Simulation summary

formula & space group & system & functional & remark & ionization potential (IP) [eV] \\
\hline
monoclinic SnPtS2Se2 & Pm, #6 & ultrathin sheet, layer number N = 1 & DFT (PBEsol) & doubtful & 5.8 \\
As2S3 (arsenic(III) sulfide) & - & ultrathin sheet & DFT (PBEsol) & - & 5.8 \\
HfZrS2Te2 & - & neutral Te vacancy (next to 1 Hf and 2 Zr) in a sheet, 36-atom cell & HSE06 hybrid DFT & doubtful & 4.7 \\
Hg5Se4Te & I-4m2 & (100) surface, 4.4 Å film & DFT (PBEsol) & - & 5.2 \\
ilmenite magnesium metastannate(11-20) surface & - & d_slab = 10.6 Å & DFT (PBE) & - & 6.8 \\
antifluorite lithium sulphide(1 1 1) surface & Fm-3m, #225 & d_slab = 9.9 Å & HSE06@PBE & - & 5.3 \\
1T-tin(IV) selenide & P-3m1, #164 & ultrathin sheet, 3L & r2SCAN+rVV10 & - & 6.2 \\
Ga2AlAs3 & Imm2 & (010) surface, 12.1 Å film & PBE0@PBE & - & 5.8 \\
KCaCO3F & - & (11-20) thin film, thickness ~8 Å, Se replacing the outermost O atoms & PBE+D4 & - & 5.1 \\
Al2AsSb & P3m1 & (11-20) surface, 6.3 Å film & DFT (PBE) & - & 5.2 \\
CsBiF6 (cesium hexafluorobismuthate) & - & (11-20) thin film, thickness ~8 Å, H replacing the outermost F atoms & HSE06@PBE & - & 9.6 \\
1T-hafnium diselenide & - & ultrathin sheet, 2L & HSE06 hybrid DFT & - & 5.9 \\
orthorhombic ordered Hf0.5Zr0.5O2(1 0 0) surface & Pmmn, #59 & d_slab = 7.2 Å & HSE06@PBE & - & 7.2 \\
rhombohedral ordered Na0.5Li0.5Cl(11-20) surface & R-3m, #166 & d_slab = 9.4 Å & DFT (PBEsol) & - & 6.4 \\
CdO (cadmium(II) oxide) & - & (001) thin film, thickness ~12 Å, Sr replacing the outermost Cd atoms & PBE+D3 & - & 3.0 \\
2H-tungsten telluride & P63/mmc, #194 & ultrathin sheet, 2L & DFT-LDA & - & 4.7 \\
InGaTe2 & P63mc & sheet, 2 layers & r2SCAN+D3(BJ) & doubtful & 5.1 \\
rhombohedral InGaSSe & R3m, #160 & ultrathin sheet, 3L & PBE+D3(BJ) & doubtful & 4.9 \\
CrOBr (chromium oxybromide) & - & ultrathin sheet & r2SCAN meta-GGA & - & 5.9 \\
SnC (tin carbide) & - & ultrathin sheet & PBE+SOC & - & 4.5 \\
monoclinic Cd3ZnSSe3(0 1 0) surface & Cm, #8 & d_slab = 10.4 Å & WC & - & 5.9 \\
rhombohedral lead zinc selenide (PbZnSe2) & R3m, #160 & ultrathin sheet, layer number N = 1 & MS2 & - & 6.1 \\
tetragonal Zn2GeO4 (zinc germanate) & I-42d, #122 & (1 1 0) slab, d_slab = 12.6 Å & PBE+D3(BJ) & - & 7.5 \\
rhombohedral ordered TlCl0.5Br0.5(11-20) surface & R-3m, #166 & d_slab = 4.5 Å & vdW-DF-C09 & - & 5.8 \\